DFT results

crystal; symmetry; system; method; remark; surface energy γ [J/m^2]
RhCo(110); P4/mmm; 9.2 Å thick film; PBEsol; -; 2.8
La3Bi2Se(10-10); P-3m1; 3.9 Å thick film; HSE06; doubtful: it includes the strain energy of another functional's geometry; 1.2
FeRh2In; Fm-3m; (110) surface, 6.5 Å film; r²SCAN; -; 1.7
CaCo2Si2N; I4/mmm; (100) surface, 3.7 Å film; PBEsol; -; 1.9
Ag9Cu; P4/mmm; (101) surface, 8.5 Å film; r²SCAN; -; 1.1
CsYMnBr6(11-20); P312; 10.5 Å thick film; HISS; doubtful: it includes the strain energy of another functional's geometry; 0.2
Co2Hf3Ge4(010); C2/m; 4.0 Å thick film; PET-OMat-S (machine-learned potential); -; 1.4
WFe2Ni; I-4m2; (100) surface, 7.2 Å film; HSEsol; doubtful: it includes the strain energy of another functional's geometry; 2.7
LaCoO3; Pnma; (001) surface, 5.4 Å film; r²SCAN; -; 1.4
Ti4Co5Ag(101); P4/mmm; 11.7 Å thick film; PBEsol; -; 2.5
Ti4AuIn3; P4/mmm; (110) surface, 8.3 Å film; PET-OMAD-S (machine-learned potential); -; 1.4
Ti5AlSb2(101); I4/mcm; 4.6 Å thick film; PET-OMAD-S (machine-learned potential); -; 1.5
NiAu2Zn2(001); C2/m; 5.3 Å thick film; SevenNet-l3i5 (machine-learned potential); -; 0.7
Cd2Zn3S2Te3(11-20); R3m; 8.4 Å thick film; r²SCAN; -; 0.2
scheelite-type CaMoO4(101); I4_1/a; 9.5 Å thick film; vdW-DF2; doubtful: it includes the strain energy of another functional's geometry; 0.7
GeO2(001); C2/m; 19.6 Å thick film; PBEsol; -; 0.6
Ca4AuSnN2(010); Amm2; 3.5 Å thick film; optB88-vdW; doubtful: it includes the strain energy of another functional's geometry; 1.0
Ti2Ag(100); I4/mmm; 7.3 Å thick film; r2SCAN+D3(BJ); -; 2.4
In3Ga2P5; I-4m2; (100) surface, 6.0 Å film; r²SCAN; -; 0.8
PtNi2CuAl2(110); P4mm; 8.2 Å thick film; r²SCAN; -; 1.7
RuB; Immm; (010) surface, 12.3 Å film; HSE06; doubtful: it includes the strain energy of another functional's geometry; 3.4
Zr3Mn3Ge2Si; P-62m; (10-10) surface, 5.7 Å film; PBEsol; -; 2.4
MgCd2S3(100); Cmc2_1; 6.1 Å thick film; r²SCAN; -; 0.5
Ti4AlC2S(11-20); P-6m2; 6.2 Å thick film; LDA; doubtful: it includes the strain energy of another functional's geometry; 2.7
CaHSBr(11-20); P6_3mc; 6.5 Å thick film; PET-OMAD-S (machine-learned potential); -; 0.4
HfAgZn(001); P4/nmm; 10.7 Å thick film; LDA; doubtful: it includes the strain energy of another functional's geometry; 2.6
Sr2Cu6As5; I4/mmm; (101) surface, 12.4 Å film; rev-vdW-DF2; doubtful: it includes the strain energy of another functional's geometry; 0.8
BaZnTiSe4; P4/nbm; (100) surface, 16.3 Å film; PBEsol; -; 0.2
KGdS2(11-20); R-3m; 4.0 Å thick film; r²SCAN; doubtful: it includes the strain energy of another functional's geometry; 0.6
BaPt2As2(100); I4/mmm; 8.9 Å thick film; HSE06; doubtful: it includes the strain energy of another functional's geometry; 0.8
ScPd6Ga2(100); C2/m; 7.6 Å thick film; r²SCAN; -; 1.5
Sc2In3(100); P4/m; 10.6 Å thick film; SevenNet-0 (machine-learned potential); -; 1.0